crystal	space group	case	theory	remark	result
Cs2CaCdP2	P-4m2	-	mBJ	-	electron effective mass 0.29 electron masses
BeCd2ZnSe4	R3m	-	HISS	-	calculated smallest direct gap 2.307 eV
HfAgSi	P-6m2	-	r2SCAN meta-GGA	-	formation energy -0.22 eV per atom
Tl2PBi	I-42d	-	r2SCAN meta-GGA	without LO-TO splitting	highest zone-center phonon 264 cm⁻¹
K6OTe2	P-3m1	-	DFT (PBEsol)	-	electron effective mass 0.27 electron masses
HgGa4Sb4S	R3m	-	r2SCAN meta-GGA	-	formation energy -0.26 eV per atom
InAlSb2	P3m1	-	PET-OMAD-S (machine-learned potential)	-	bulk modulus 46 GPa
L21 Co2FeAl	-	-1.5% uniaxial strain parallel to [111]	DFT (PBEsol)	-	lowest optical phonon at the zone centre (negative if imaginary) 248.9 cm⁻¹
ZrTaFe2	P4/mmm	-	EAM (force field)	-	volume 14.7 Å³ per atom
GaAl2N3	P63mc	+1% equibiaxial strain in (0001)	r2SCAN meta-GGA	-	lowest optical phonon at the zone centre (negative if imaginary) 90.26 cm⁻¹; mean lattice thermal conductivity at 300 K 147.9 W/(m K); lattice thermal conductivity across the c axis at 300 K 176.2 W/(m K); lattice thermal conductivity along the c axis at 300 K 91.29 W/(m K); mean lattice thermal conductivity at 300 K with a single isotope of each element 154.8 W/(m K)
Ag4Al3	Immm	+2% equibiaxial strain in (001)	r²SCAN+SOC	-	density of states within about 0.2 eV of the Fermi level 0.264 states/eV per atom
RhNi3Al4	Im-3m	-	rMS-RPBEl	-	formation energy -0.77 eV per atom